Compound	Symmetry	Functional	Result
HfMoCN	R3m	MACE-MPA-0 (machine-learned potential)	volume per atom 11.0 Å3/atom
orthorhombic Fe$_2$CoNi	Imm2, no. 44	r2SCAN+rVV10	net magnetization 2.00 μB per atom